First-principles data

Y2Hf4Al3N3 in C2/c
functional: r²SCAN
electric field gradient (EFG) Vzz at yttrium nuclei: 4.09 ×10²¹ V/m²
EFG asymmetry (Y): 0.36

hexagonal Hf₃FeGa₃Ge₂ in P6̄2m
functional: r²SCAN
electric field gradient (EFG) Vzz at gallium nuclei: -9.25 ×10²¹ V/m²
EFG asymmetry (Ga): 0.17
Ga quadrupolar coupling magnitude: 38.2 MHz
highest zero-field quadrupole resonance frequency of the Ga nuclei: 19.2 MHz
electric field gradient (EFG) Vzz at germanium nuclei: -6.76 ×10²¹ V/m²
EFG asymmetry (Ge): 0.02

tetragonal ZrTi₂Ru in P4/mmm
functional: r²SCAN
electric field gradient (EFG) Vzz at zirconium nuclei: -2.27 ×10²¹ V/m²
EFG asymmetry (Zr): 0.00
Zr quadrupolar coupling magnitude: 9.64 MHz
highest zero-field quadrupole resonance frequency of the Zr nuclei: 2.89 MHz
electric field gradient (EFG) Vzz at titanium nuclei: 0.90 ×10²¹ V/m²
EFG asymmetry (Ti): 0.00

monoclinic NiCuAu in C2/m
functional: r²SCAN
electric field gradient (EFG) Vzz at nickel nuclei: -3.15 ×10²¹ V/m²
EFG asymmetry (Ni): 0.06
Ni quadrupolar coupling magnitude: 12.4 MHz
highest zero-field quadrupole resonance frequency of the Ni nuclei: 6.18 MHz
electric field gradient (EFG) Vzz at copper nuclei: 0.22 ×10²¹ V/m²
EFG asymmetry (Cu): 0.45

monoclinic NiSbO₂Cl in P2₁/m
functional: r2SCAN+U+rVV10
electric field gradient (EFG) Vzz at nickel nuclei: 5.43 ×10²¹ V/m²
EFG asymmetry (Ni): 0.07
Ni quadrupolar coupling magnitude: 21.3 MHz
highest zero-field quadrupole resonance frequency of the Ni nuclei: 10.6 MHz
electric field gradient (EFG) Vzz at antimony nuclei: -31.5 ×10²¹ V/m²
EFG asymmetry (Sb): 0.31

monoclinic Nb₂Rh₂Pd in C2/m
functional: r²SCAN
electric field gradient (EFG) Vzz at palladium nuclei: -5.94 ×10²¹ V/m²
EFG asymmetry (Pd): 1
Pd quadrupolar coupling magnitude: 94.8 MHz
highest zero-field quadrupole resonance frequency of the Pd nuclei: 25.1 MHz

monoclinic C₆H₂Cl₃I in P2₁/c
functional: r2SCAN+rVV10
electric field gradient (EFG) Vzz at iodine nuclei: 121 ×10²¹ V/m²
EFG asymmetry (I): 0.11
I quadrupolar coupling magnitude: 2009 MHz
highest zero-field quadrupole resonance frequency of the I nuclei: 601 MHz

orthorhombic K₂NaBiSb₂ in Ibam
functional: r2SCAN+rVV10
electric field gradient (EFG) Vzz at antimony nuclei: -26.9 ×10²¹ V/m²
EFG asymmetry (Sb): 0.82
Sb quadrupolar coupling magnitude: 353 MHz
highest zero-field quadrupole resonance frequency of the Sb nuclei: 96.2 MHz

KAgTiBr6 in P-31c
functional: r2SCAN+rVV10
electric field gradient (EFG) Vzz at titanium nuclei: -0.29 ×10²¹ V/m²
EFG asymmetry (Ti): 0.00
Ti quadrupolar coupling magnitude: 1.76 MHz
highest zero-field quadrupole resonance frequency of the Ti nuclei: 0.377 MHz
electric field gradient (EFG) Vzz at bromine nuclei: 18.2 ×10²¹ V/m²
EFG asymmetry (Br): 0.37

monoclinic NaCaSiO₃(OH) in P2₁
functional: r²SCAN
electric field gradient (EFG) Vzz at sodium nuclei: 1.85 ×10²¹ V/m²
EFG asymmetry (Na): 0.46
Na quadrupolar coupling magnitude: 4.66 MHz
highest zero-field quadrupole resonance frequency of the Na nuclei: 2.41 MHz
electric field gradient (EFG) Vzz at calcium nuclei: -1.90 ×10²¹ V/m²
EFG asymmetry (Ca): 0.19

rhombohedral Ti₃Ta₃Pt₂ in R32
functional: r²SCAN
electric field gradient (EFG) Vzz at titanium nuclei: 1.49 ×10²¹ V/m²
EFG asymmetry (Ti): 0.16
Ti quadrupolar coupling magnitude: 8.89 MHz
highest zero-field quadrupole resonance frequency of the Ti nuclei: 1.90 MHz
electric field gradient (EFG) Vzz at tantalum nuclei: 24.5 ×10²¹ V/m²
EFG asymmetry (Ta): 0.03

tetragonal RbTlGa₂F₈ in I4̄
functional: r²SCAN
electric field gradient (EFG) Vzz at rubidium nuclei: -0.147 ×10²¹ V/m²
EFG asymmetry (Rb): 0.00
Rb quadrupolar coupling magnitude: 0.475 MHz
highest zero-field quadrupole resonance frequency of the Rb nuclei: 0.237 MHz
electric field gradient (EFG) Vzz at thallium nuclei: -0.22 ×10²¹ V/m²
EFG asymmetry (Tl): 0.00

monoclinic Y₄PtPTe₂ in P2/m
functional: r2SCAN+rVV10
electric field gradient (EFG) Vzz at phosphorus nuclei: 0.48 ×10²¹ V/m²
EFG asymmetry (P): 0.60

monoclinic Mn₃Fe₂O₈ in C2/m
functional: r2SCAN+U
electric field gradient (EFG) Vzz at iron nuclei: 15.7 ×10²¹ V/m²
EFG asymmetry (Fe): 0.07

tetragonal Tl₅AtBr₈ in I4̄
functional: r2SCAN+rVV10
electric field gradient (EFG) Vzz at astatine nuclei: -366 ×10²¹ V/m²
EFG asymmetry (At): 0.00

rhombohedral FeScF₆ in R3̄
functional: r2SCAN+U
electric field gradient (EFG) Vzz at iron nuclei: -0.24 ×10²¹ V/m²
EFG asymmetry (Fe): 0.00
electric field gradient (EFG) Vzz at scandium nuclei: -0.23 ×10²¹ V/m²
EFG asymmetry (Sc): 0.00
Sc quadrupolar coupling magnitude: 1.22 MHz
highest zero-field quadrupole resonance frequency of the Sc nuclei: 0.261 MHz

hexagonal Rb₃NaIr₂O₉ in P6₃/mmc
functional: r²SCAN
electric field gradient (EFG) Vzz at sodium nuclei: 0.29 ×10²¹ V/m²
EFG asymmetry (Na): 0.00
Na quadrupolar coupling magnitude: 0.730 MHz
highest zero-field quadrupole resonance frequency of the Na nuclei: 0.365 MHz

HgGaSbTe in R3m
functional: r2SCAN+rVV10
electric field gradient (EFG) Vzz at gallium nuclei: 2.58 ×10²¹ V/m²
EFG asymmetry (Ga): 0.00
Ga quadrupolar coupling magnitude: 10.7 MHz
highest zero-field quadrupole resonance frequency of the Ga nuclei: 5.33 MHz
electric field gradient (EFG) Vzz at antimony nuclei: -0.46 ×10²¹ V/m²
EFG asymmetry (Sb): 0.00

tetragonal ZnSb₂ in P4₃2₁2
functional: r2SCAN+rVV10
electric field gradient (EFG) Vzz at zinc nuclei: -0.76 ×10²¹ V/m²
EFG asymmetry (Zn): 0.60
Zn quadrupolar coupling magnitude: 2.24 MHz
highest zero-field quadrupole resonance frequency of the Zn nuclei: 0.632 MHz

orthorhombic KTl₂Pb₂Br₇ in Imm2
functional: r2SCAN+rVV10
electric field gradient (EFG) Vzz at potassium nuclei: -1.04 ×10²¹ V/m²
EFG asymmetry (K): 0.84
K quadrupolar coupling magnitude: 1.52 MHz
highest zero-field quadrupole resonance frequency of the K nuclei: 0.843 MHz
electric field gradient (EFG) Vzz at thallium nuclei: 1.50 ×10²¹ V/m²
EFG asymmetry (Tl): 0.99

Sc2Fe3Ga4 in Fmmm
functional: r²SCAN
electric field gradient (EFG) Vzz at scandium nuclei: -1.62 ×10²¹ V/m²
EFG asymmetry (Sc): 0.21
Sc quadrupolar coupling magnitude: 8.62 MHz
highest zero-field quadrupole resonance frequency of the Sc nuclei: 1.84 MHz
electric field gradient (EFG) Vzz at gallium nuclei: -7.57 ×10²¹ V/m²
EFG asymmetry (Ga): 0.60

tetragonal Zr₅Ni₄Al in P4/m
functional: r²SCAN
electric field gradient (EFG) Vzz at nickel nuclei: -3.79 ×10²¹ V/m²
EFG asymmetry (Ni): 0.99
Ni quadrupolar coupling magnitude: 14.9 MHz
highest zero-field quadrupole resonance frequency of the Ni nuclei: 8.56 MHz
electric field gradient (EFG) Vzz at aluminum nuclei: 0.73 ×10²¹ V/m²
EFG asymmetry (Al): 0.00

YZn6Ga2 in P4/mmm
functional: r²SCAN
electric field gradient (EFG) Vzz at yttrium nuclei: 4.21 ×10²¹ V/m²
EFG asymmetry (Y): 0.00
electric field gradient (EFG) Vzz at gallium nuclei: 2.92 ×10²¹ V/m²
EFG asymmetry (Ga): 0.00
Ga quadrupolar coupling magnitude: 12.1 MHz
highest zero-field quadrupole resonance frequency of the Ga nuclei: 6.03 MHz

BaSnO3 in R-3
functional: r²SCAN
electric field gradient (EFG) Vzz at barium nuclei: 2.06 ×10²¹ V/m²
EFG asymmetry (Ba): 0.00
Ba quadrupolar coupling magnitude: 11.7 MHz
highest zero-field quadrupole resonance frequency of the Ba nuclei: 5.87 MHz
electric field gradient (EFG) Vzz at tin nuclei: 0.58 ×10²¹ V/m²
EFG asymmetry (Sn): 0.00

Ru2ZrAl in P4/mmm
functional: r²SCAN
electric field gradient (EFG) Vzz at ruthenium nuclei: -6.78 ×10²¹ V/m²
EFG asymmetry (Ru): 0.22
Ru quadrupolar coupling magnitude: 75.4 MHz
highest zero-field quadrupole resonance frequency of the Ru nuclei: 22.4 MHz
electric field gradient (EFG) Vzz at zirconium nuclei: 2.47 ×10²¹ V/m²
EFG asymmetry (Zr): 0.00

trigonal Ba₃CaP₂N₆ in P3̄m1
functional: r²SCAN
electric field gradient (EFG) Vzz at calcium nuclei: -1.25 ×10²¹ V/m²
EFG asymmetry (Ca): 0.00
Ca quadrupolar coupling magnitude: 1.24 MHz
highest zero-field quadrupole resonance frequency of the Ca nuclei: 0.265 MHz
electric field gradient (EFG) Vzz at phosphorus nuclei: 9.52 ×10²¹ V/m²
EFG asymmetry (P): 0.00

Cu2ZnZrS4 in I-42m
functional: r²SCAN
electric field gradient (EFG) Vzz at copper nuclei: -0.63 ×10²¹ V/m²
EFG asymmetry (Cu): 0.00
Cu quadrupolar coupling magnitude: 3.34 MHz
highest zero-field quadrupole resonance frequency of the Cu nuclei: 1.67 MHz
electric field gradient (EFG) Vzz at zinc nuclei: 0.11 ×10²¹ V/m²
EFG asymmetry (Zn): 0.00

Rb2CuVS4 in Fddd
functional: r2SCAN+rVV10
electric field gradient (EFG) Vzz at sulfur nuclei: -3.39 ×10²¹ V/m²
EFG asymmetry (S): 0.92
S quadrupolar coupling magnitude: 5.69 MHz
highest zero-field quadrupole resonance frequency of the S nuclei: 3.22 MHz

tetragonal ZrIn₅ in P4/mmm
functional: r²SCAN
electric field gradient (EFG) Vzz at zirconium nuclei: 5.80 ×10²¹ V/m²
EFG asymmetry (Zr): 0.00
Zr quadrupolar coupling magnitude: 24.7 MHz
highest zero-field quadrupole resonance frequency of the Zr nuclei: 7.41 MHz

rhombohedral La₂Pt₆SnB in R3̄m
functional: r²SCAN
electric field gradient (EFG) Vzz at boron nuclei: -0.04 ×10²¹ V/m²
EFG asymmetry (B): 0.00
B quadrupolar coupling magnitude: 0.044 MHz
highest zero-field quadrupole resonance frequency of the B nuclei: 0.022 MHz

K3AgCo2Cl8 in P-3m1
functional: r2SCAN+U+rVV10
electric field gradient (EFG) Vzz at silver nuclei: -1.75 ×10²¹ V/m²
EFG asymmetry (Ag): 0.07
electric field gradient (EFG) Vzz at cobalt nuclei: 0.80 ×10²¹ V/m²
EFG asymmetry (Co): 0.03
Co quadrupolar coupling magnitude: 8.11 MHz
highest zero-field quadrupole resonance frequency of the Co nuclei: 1.74 MHz

CaCr₂O₄ spinel
functional: r2SCAN+U
electric field gradient (EFG) Vzz at calcium nuclei: 0.00 ×10²¹ V/m²
electric field gradient (EFG) Vzz at chromium nuclei: -2.76 ×10²¹ V/m²
EFG asymmetry (Cr): 0.00
Cr quadrupolar coupling magnitude: 10.0 MHz
highest zero-field quadrupole resonance frequency of the Cr nuclei: 5.01 MHz
electric field gradient (EFG) Vzz at oxygen nuclei: -4.42 ×10²¹ V/m²